First-principles data

When the reaction Si-Si + HCl → Si-Cl + H-Si of one molecule with one Si-Si bond in amorphous hydrogenated silicon-rich nitride (SiN:H) with 13 atomic percent hydrogen (simulation cell Si$_{52}$N$_{56}$H$_{16}$) (at one 2.28 Å bond picked as typical, with the attacked Si bonded to 2 N and 2 Si, and the leaving Si to 2 N and 2 Si at angles of 86°, 102° and 119° to the bond, in the product) is calculated with r²SCAN+rVV10 (remark: the glass is a bond-switching model; other bonds change too; the attacked bond doesn't fully break), the partial charge of the attacked silicon from Bader analysis is 2.22 e, the net atomic charge of the leaving Si from Bader analysis is 1.71 e, the Bader charge on the Cl atom of the molecule is -0.74 e and the Bader charge on the transferred H atom is -0.75 e. We ran r²SCAN+rVV10 on the reaction Si-H + HBr → Si-Br + H2 of one molecule with one Si-H bond in amorphous Si$_{40}$C$_{44}$H$_{60}$ (SiC:H, [H] = 42 at.%) (at one 1.49 Å bond picked for a low product, with the attacked Si bonded to 1 H and 3 C, and the leaving H to 1 Si, before the molecule comes) (remark: the glass is a bond-switching model) and found that its partial charge of the attacked silicon from Bader analysis is 2.74 e and its net atomic charge of the leaving H from Bader analysis is -0.67 e.